We ran r2SCAN meta-GGA on stillwellite-type LaGeBO5 [P31] and found that its E_form is -2.77 eV per atom.

We ran r2SCAN meta-GGA on SrPd3O6 [Cmmm] and found that its E_form is -1.09 eV per atom.

When Ti2(PO4)2(SO4) [Pc] is calculated with r2SCAN+rVV10, the computed electronic band gap is 3.28 eV.

When YAlSe3 [P21/c] is calculated with r2SCAN meta-GGA, the computed minimum direct energy gap is 2.19 eV.

We ran Boltzmann equation in r2SCAN on Sc2InO [P63/mmc] (temperature: 300) (remark: without scattering by electrons; metallic, and in good metals electrons carry most of the heat; the lattice part leaves out scattering by electrons, so may be too high) and found that its κ_l,avg at T = 300 K (r²SCAN) is 10.04 W m-1 K-1, its κ_lat along the lowest-conductivity axis (T = 300 K, BTE, r²SCAN) is 7.36 W m-1 K-1 and its r2SCAN Boltzmann-transport lattice thermal conductivity anisotropy (highest/lowest direction) at 300 K is 1.55.

We ran r2SCAN meta-GGA on the Ti3Nb2Mo(40-1) surface [C2/m] and found that its surface energy σ is 2.13 J/m^2.

When ScNi2Si2 [I4/mmm] is calculated with r2SCAN meta-GGA, the root-mean-square band velocity at E_F is 4.51 10⁵ m/s, the plasma frequency for light polarized along a is 4.45 eV, the Drude plasma frequency for E ∥ b is 4.45 eV and the plasma frequency ω_p along c is 6.26 eV.

When TaGeSi [P3212] is calculated with r2SCAN meta-GGA, the shear modulus μ is 137 GPa and the Young modulus is 327 GPa.

When Cd4BeIn2Te8 [I-4m2] (temperature: 300, bands: hse06, carriers: electrons, doping: 19) is calculated with strained cells' stresses (r2SCAN+rVV10), the longitudinal modulus C_L as entered in AMSET is 59 GPa.

We ran HSE06 hybrid DFT on tetragonal BaWO4 and found that its largest eigenvalue of the HSE06 κ_l tensor at 300 K is 2.21 W m-1 K-1.

We ran r2SCAN meta-GGA on the (211) surface of ZrPt8 [I4/mmm] and found that its surface energy σ is 2.07 J/m^2.

We ran r2SCAN+U on Mg2VO3 [C2/m] and found that its E_form is -2.74 eV per atom.

We ran AMSET, without screening, in r2SCAN with spin-orbit coupling on Ba3ThTe7 [Imm2] (temperature: 300, carriers: electrons, doping: 19) and found that its electron mobility at 300 K (AMSET) is 59 cm2/V·s, its S (AMSET, n_e = 10¹⁹ cm⁻³, T = 300 K) is -287 uV/K and its peak n-type thermoelectric power factor S²σ at 300 K from AMSET is 8.6 μW/(cm K²).

When Mg7SiN6 [Ibam] is calculated with r2SCAN meta-GGA, the LTC in the direction of easiest heat flow at 300 K from the phonon Boltzmann equation at the r2SCAN level is 9.26 W m-1 K-1.

We ran HSE06 hybrid DFT on InGeTe3 [R-3] and found that its computed minimum direct energy gap is 1.23 eV and its computed electronic band gap E_g with SOC included is 0.94 eV.

When BaNdGaO4 [P212121] is calculated with r2SCAN meta-GGA, the high-frequency dielectric constant ε_∞ (r2SCAN) is 4.08.